Simulation summary

When F_i near the SiO2/Si(001) interface in model 2 (d = 1.3 Å into Si from interface 1, 2-fold Si coordination for q = +1, 1-fold for q = -1) is calculated with r2SCAN (remark: one site in one model; includes a wider rearrangement of the stack; its rebonding leaves an atom further out short of a bond; the defect moves or rebonds away from this site; its depth differs with its charge; the same calculation in HSE06 missed its lab check), the +1/-1 trap level above the silicon valence band edge is 0.27 eV.